Ru3Zn (space group P4/mmm)
functional: HSE06
elastic Debye temperature: 442.8 K

V2Ag (space group Fmmm)
functional: PBEsol
bulk modulus: 162 GPa

Mg3ZnO4 (space group Pmmm), at 4 GPa
functional: DD-r²SCANH
calculated band gap: 6.6 eV

TiS (space group I41md)
functional: LDA
remark: without LO-TO splitting
highest zone-center phonon frequency: 398 cm-1

Al2Ga2In3N7 (space group I-4m2)
functional: PET-OMAD-S (machine-learned potential)
lowest optical phonon at the zone centre (negative if imaginary): 68.92 cm⁻¹

CdHg2Se5Zn2 (space group I-4m2), +1% biaxial strain in the (001) plane
functional: r²SCAN+SOC
energy relative to the unstrained cell: 0.853 meV/atom
mean in-plane stress, positive in tension: 0.514 GPa

BSe (space group R-3m)
functional: PBEsol+D3
volume: 16 Å³/atom

Cd3Se2Te (space group Imm2)
functional: B3LYP
lowest optical phonon at the zone centre (negative if imaginary): 42.46 cm⁻¹

SiSn (space group Imm2), at 1 GPa
functional: PBEsol
volume: 28 Å³/atom

Be3CdSeTe3 (space group Amm2)
functional: PBEsol
hole mass (harmonic mean over directions): 0.289 m_e
shear modulus (Hill average): 29.75 GPa
Young's modulus (Hill average): 76.12 GPa
Poisson's ratio (Hill average): 0.279
longitudinal speed of sound in a polycrystal: 4.282 km/s

hexagonal BaBr2 (space group P-62m), +3% uniaxial strain along [1-100]
functional: r²SCAN
mean transverse strain: -0.966 %

BiNi2 (space group Fd-3m)
functional: PBEsol
lowest optical phonon at the zone centre (negative if imaginary): -42.33 cm⁻¹

KTaP2 (space group I-42d)
functional: LAK
formation energy: -0.5 eV/atom

Sr3Al2Se6 (space group I4/mmm)
functional: HSE06
calculated band gap: 0.0 eV

La3NSn (space group Imm2)
functional: r²SCAN
volume: 29 Å³/atom

RbSc2Br7 (space group Cmmm)
functional: r²SCAN+D3(BJ)-ATM
remark: without LO-TO splitting
highest zone-center phonon frequency: 211 cm-1

SrSnO2 (space group Pmmn)
functional: MACE-MPA-0 (machine-learned potential)
formation energy: -2.1 eV/atom

Ba2Ca6La3Sr (space group I4mm), -1.5% biaxial strain in the (110) plane
functional: HSE06
volume: 46 Å³/atom

TiAl3-type Pd3Ta, +3.6% uniaxial strain along [100], other dimensions held
functional: HSE06
calculated band gap: 0.0 eV

SnGe7C2 (space group I-4m2)
functional: LDA
volume: 18 Å³/atom

BiCuOSe (space group P4/nmm), at 6 GPa
functional: LDA+SOC
remark: doubtful: the gap is so narrow that the bands may be crossed or inverted
calculated smallest direct gap: 0.228 eV

ZnMn3Te4 (space group R3m)
functional: LDA+SOC
remark: not the ground state
net magnetic moment: 1.8 μB/atom

Ba2O6PbSn (space group R3)
functional: MACE-MPA-0 (machine-learned potential)
shear modulus (Hill average): 30.01 GPa
Young's modulus (Hill average): 79.99 GPa
highest zone-centre vibration of the computed cell: 538.8 cm⁻¹
energy of mixing from BaSnO3 and BaPbO3 in the R-3 structure: 1.023 meV/atom
Poisson's ratio (Hill average): 0.333
longitudinal speed of sound in a polycrystal: 4.265 km/s

Ag2AuS4TiTl (space group P-42m)
functional: optB88-vdW
remark: without LO-TO splitting
highest zone-center phonon frequency: 375 cm-1